crystal & space group & case & theory & remark & result \\
\hline
ordered Mg0.75Zn0.25Te & Pmn2_1, No. 31 & antimony replacing tellurium & the study of a defect in HSE06 (with r²SCAN's lattice and size correction) & - & EC − ED (HSE06) 2.26 eV; HSE06 defect acceptor level above the VBM 0.88 eV; distance of the deepest charge transition level from the closer band edge, calculated with HSE06 0.88 eV \\
Mg2SnSiP4 & Pc, No. 7 & aluminum replacing silicon & the study of a defect in HSE06 (with r²SCAN+rVV10's lattice and size correction) & - & EC − ED (HSE06) 2.14 eV; HSE06 defect acceptor level above the VBM 0.25 eV; distance of the deepest charge transition level from the closer band edge, calculated with HSE06 0.25 eV \\
anatase TiO2 & I41/amd & Nb on Ti's site & a hydrogen-like model (on r²SCAN's band mass) & a hydrogen-like estimate & EC − ED (HSE06) 0.00 eV; distance of the deepest charge transition level from the closer band edge, calculated with HSE06 0.00 eV \\
wulfenite (PbMoO4) & I4_1/a, No. 88 & lanthanum replacing lead & the study of a defect in HSE06 (with r²SCAN+rVV10's lattice and size correction) & - & EC − ED (HSE06) 0.40 eV; distance of the deepest charge transition level from the closer band edge, calculated with HSE06 0.40 eV \\
BSe & R-3m, No. 166 & hydrogen interstitial & the study of a defect in HSE06 (with r²SCAN+rVV10's lattice and size correction) & - & EC − ED (HSE06) 1.42 eV; HSE06 defect acceptor level above the VBM 1.17 eV; distance of the deepest charge transition level from the closer band edge, calculated with HSE06 1.17 eV; HSE06 defect formation energy of interstitial hydrogen in the +1 charge state (Fermi level at the VBM, H2 gas reservoir) 1.71 eV \\
Cu2HfI6 & P-3 & I vacancy & the study of a defect in HSE06 (in r²SCAN+rVV10's lattice) & - & EC − ED (HSE06) 0.40 eV; HSE06 defect acceptor level above the VBM 2.10 eV; distance of the deepest charge transition level from the closer band edge, calculated with HSE06 0.40 eV \\
GaSi3Sb & Cc & interstitial H & the study of a defect in HSE06 (with r²SCAN+rVV10's lattice and size correction) & - & EC − ED (HSE06) 0.44 eV; HSE06 defect acceptor level above the VBM 0.46 eV; distance of the deepest charge transition level from the closer band edge, calculated with HSE06 0.44 eV; HSE06 defect formation energy of interstitial hydrogen in the +1 charge state (Fermi level at the VBM, H2 gas reservoir) 1.24 eV \\
BaAu2O2 & I4_1/amd, No. 141 & vacancy on the oxygen sublattice & the study of a defect in HSE06 (with r²SCAN's lattice and size correction) & - & EC − ED (HSE06) 2.48 eV; distance of the deepest V_O transition level from the closest band edge in HSE06 0.14 eV \\
AsPSe3 & P21/c & Se vacancy & the study of a defect in HSE06 (with r²SCAN+rVV10's lattice and size correction) & - & EC − ED (HSE06) 2.13 eV; HSE06 defect acceptor level above the VBM 1.88 eV; distance of the deepest charge transition level from the closer band edge, calculated with HSE06 0.49 eV \\
CuAlSi2N4 & Pc, No. 7 & nickel replacing silicon & the study of a defect in HSE06 (with r²SCAN's lattice and size correction) & - & EC − ED (HSE06) 3.56 eV; HSE06 defect acceptor level above the VBM 0.57 eV; distance of the deepest charge transition level from the closer band edge, calculated with HSE06 1.82 eV \\
SbAsSeS2 & P21/c & S vacancy & the study of a defect in HSE06 (with r²SCAN+rVV10's lattice and size correction) & - & EC − ED (HSE06) 1.85 eV; energy distance from the anion vacancy's deepest charge transition level to the closer band edge with the HSE06 hybrid functional 0.46 eV \\
γ-InSe & R3m & interstitial H & the study of a defect in HSE06 (with r²SCAN+rVV10's lattice and size correction) & - & EC − ED (HSE06) 0.35 eV; HSE06 defect acceptor level above the VBM 0.80 eV; distance of the deepest charge transition level from the closer band edge, calculated with HSE06 0.35 eV; HSE06 defect formation energy of interstitial hydrogen in the +1 charge state (Fermi level at the VBM, H2 gas reservoir) 1.16 eV \\
pyrochlore Tb2Ge2O7 & - & fluorine replacing oxygen & the study of a defect in HSE06 (with r²SCAN's lattice and size correction) & 4f levels left out & EC − ED (HSE06) 0.12 eV; HSE06 defect acceptor level above the VBM 4.93 eV; distance of the deepest charge transition level from the closer band edge, calculated with HSE06 0.12 eV \\